Computed values

In experiments on Ru (A3, P63/mmc), the Debye temperature is 580 K. In experiments on Ru (P63/mmc), the longitudinal speed of sound is 6530 m/s. In experiments on Ru (hcp, P63/mmc), the transverse speed of sound is 3740 m/s, or 3.74 km/s. When Ru (Fm-3m) is calculated with PET-MAD-S 1.6 (machine-learned potential), the longitudinal speed of sound in a polycrystal is 6.095 km/s, the transverse speed of sound in a polycrystal is 3.518 km/s and the elastic Debye temperature is 487.3 K.
We ran GW (G0W0@LDA) on 3C-germanium carbide and found that its computed band gap is 2.5 eV.
We ran r2SCAN on cadmium sulfate (F-43m) (pressurized to 1.5 GPa) and found that its computed band gap is 4.3 eV.
We ran rev-vdW-DF2 on ZrSn3S3Se5 (P3m1) and found that its mean electron mass is 0.43 m_e.
We ran PET-OMat-S+D3(BJ) (machine-learned potential) on Al2SeS (Cm) and found that its lowest optical phonon at the zone centre (negative if imaginary) is 62.83 cm⁻¹.
When SrSi6N8 (Imm2) is calculated with PBE+D3, the computed smallest direct gap is 3.607 eV.
Measurements on Fe (Fm-3m) find an ordered moment of 0.7 μB (γ, for Fe, neutron diffraction). When fcc iron (Fm-3m) is calculated with r2SCAN (remark: not the ground state), the density of states within about 0.2 eV of the Fermi level is 0.812 states/eV per atom, the mean Fermi velocity is 4.346 10⁵ m/s, the spin polarisation near the Fermi level is -68.37 % and the largest spin moment on one atom is 2.853 μB.
When K2CuPCl6 (Fm-3m) is calculated with SevenNet-l3i5 (machine-learned potential), the lowest optical phonon at the zone centre (negative if imaginary) is -105.8 cm⁻¹.
We ran MACE-MPA-0 (machine-learned potential) on In3GaSb4 (P-43m) and found that its lowest optical phonon at the zone centre (negative if imaginary) is 44.02 cm⁻¹.
When Pb2O3 (P21/c) (+3.6% uniaxial strain along [100]) is calculated with HSEsol, the computed band gap is 1.9 eV.
We ran WC on Ge3SiO8 (C2/m) (-2.4% uniaxial strain along [001], other dimensions held) and found that its computed smallest direct gap is 2.638 eV.
We ran HSE06@PBE on Al4Te2SeS (Pm) (-0.5% biaxial strain in the (100) plane) and found that its computed band gap is 2.1 eV.
When In4AlP5 (Imm2) is calculated with PET-OMat-S (machine-learned potential) (remark: without LO-TO splitting), the top optical phonon is 403 cm-1.
We ran r2SCAN on MnPt2Al (Fm-3m) and found that its net moment is 1.1 μB/atom.
When CdHgSSe (R3m) (-0.5% [0001] uniaxial strain) is calculated with MACE-MPA-0 (machine-learned potential) (remark: without LO-TO splitting), the top optical phonon is 239 cm-1.
We ran PET-OMat-S (machine-learned potential) on Mg4Sn3SiN8 (P3m1) and found that its energy of formation is -0.4 eV/atom.